{"compound": "c-Si", "system": "substitutional rhodium impurity, zero net charge, N↑ − N↓ = 1", "method": "HSE06", "remark": "rough, as its electronic state depends on the k-points", "on-site force constant of Rh along the softest direction [eV/Å²]": 13.1, "on-site force constant of Rh along the intermediate principal axis [eV/Å²]": 13.1, "Rh self-force constant along the stiffest principal axis [eV/Å²]": 16.2}